crystal & case & method & remark & greatest depth of the Xe (below the host's highest atom, negative above it) [Å] & closest approach of the projectile to any Pt atom [Å] & greatest recoil energy of any of the slab's Pt atoms [eV] \\
\hline
adsorbate-free Pt(111) & one impact of a neutral 6.8 eV Xe atom, incident axis tilted 30° from the surface normal, two top-layer Pt atoms 1.53 and 1.72 Å off axis, slab T = 0 K & r²SCAN molecular dynamics & one trajectory, not a mean & -1.71 & 2.20 & 1.44 \\